LaCu7O12 (Im-3) was studied in r²SCAN, where its N(E) within ~0.4 eV of EF equals 0.386 states/eV per atom.

YRu2Cd3 (P6/mmm) (at 5 GPa) was studied in HSE, where its V/N equals 19.1 Å³ per atom.

Within r²SCAN, Ti5RuFe4 (P4/mmm) (+2.4% uniaxial strain along [110]) is found to have a cell parameter a of 2.991 Å, a unit-cell edge length c of 14.78 Å, a mass per unit volume of 7.086 g/cc, a mean distance to the closest neighbouring atom of 2.544 Å, a d_min(Ru–first shell) of 2.595 Å and a maximum first-shell Ru–neighbour separation r_max of 2.654 Å.

B6As5Sb (Pm) (-2% biaxial strain in the (100) plane) was studied in r²SCAN, where its V/N equals 13.9 Å³ per atom.

TiW2TaCo8 (P3m1) was studied in GGA-PBEsol, where its N(E) within ~0.4 eV of EF equals 1.460 states/eV per atom, its spin polarisation of the electronic states near the Fermi level equals -3.20 % and its largest single-site spin moment (m_max) equals 0.436 μ_B.

MgAlInGeO6 (R3) was studied in GGA-PBEsol, where its calculated band gap equals 3.03 eV.

Rb2ScSbTe4 (P2/m) was studied in GGA-PBEsol, where its shear modulus (VRH average) equals 17.63 GPa, its VRH Young's modulus equals 44.37 GPa, its Poisson's ratio from the Hill-averaged bulk and shear moduli equals 0.258, its vL (polycrystal) equals 3.268 km/s and its polycrystalline shear wave velocity equals 1.865 km/s.

CsZnP (P-6m2) was studied in DFT-LDA, where its E_f equals -0.46 eV/atom.

Within HSE, Hf4B2GeZn (P-6m2) is found to have a K0 of 107 GPa.

ordered Ge0.8125Si0.1875 (R3m) was studied in r²SCAN, where its calculated lowest direct band-gap energy E_dir equals 0.610 eV.

Within r²SCAN, ScSn2N3 (P-3m1) is found to have an E_f of -0.22 eV/atom.

Sc3Ti3Rh4In6 (Amm2) was studied in GAM, where its N(E) within ~0.4 eV of EF equals 0.743 states/eV per atom.

Within MS-PBEl, ε-Cu3Sn (Pmmn) is found to have a N(E) within ~0.2 eV of EF of 0.264 states/eV per atom.

Within BEEF-vdW, ZnIrH6 (R-3) (remark: doubtful: it includes the strain energy of another functional's geometry) is found to have an E_f of 0.41 eV/atom.

Within GGA-PBEsol, LiLuO2 (I41/amd) (-0.75% biaxial strain in the (110) plane) is found to have a conduction-band effective mass of 0.42 mₑ.

Within GGA-PBEsol, RbAgBr3 (I4/m) (+3% uniaxial strain along [100]) is found to have a N(E) within ~0.2 eV of EF of 0.214 states/eV per atom, an E_strain of 0.384 meV per atom and a uniaxial stress (+ tensile, − compressive) of 0.343 GPa.